Ta at the coincidence interface of Cu(111) with Ta-terminated trigonal Ta2N(0001), solute on the most open Cu site, one per 0.72 nm², 13:9 cell match, 13.9° rotation, Ta2N strain -1.2% and -1.2% by DFT (r2SCAN) (remark: not checked against measurements; an idealized interface, with no sites tried inside the Ta2N) => segregation energy from substitutional solution in bulk copper (negative when the solute is bound) -0.71 eV
F at the Σ17 (410)[001] symmetric tilt grain boundary in fcc Cu, most stable interstitial site that displaces no host atom, one solute atom per 0.79 nm² by DFT (r2SCAN) (remark: this method missed its lab check) => segregation energy from substitutional solution in bulk copper (negative when the solute is bound) -0.84 eV
Si at the Cu(111)/B1-TaN(111) CSL interface (Ta termination), substituting on the most compressed Cu site, one solute atom per 0.72 nm², matched at 13:9 surface cells, rotated by 13.9°, TaN strained by -2.3% and -2.3% by DFT (r2SCAN) (remark: not checked against measurements; an idealized interface, with no sites tried inside the TaN; the partner has distorted) => segregation energy from substitutional solution in bulk copper (negative when the solute is bound) -0.58 eV
In solute at the CSL-matched Cu(111)‖Ti(0001) interface, areal solute density 1/0.66 nm⁻², commensurate 4:3 surface cells, θ = 30°, ε(Ti) = -0.6%, -0.6% by DFT (PBEsol) (remark: not checked against measurements; an idealized interface, with no sites tried inside the Ti) => segregation energy at the preferred site with respect to the substitutional position in bulk Cu (negative = exothermic) -0.14 eV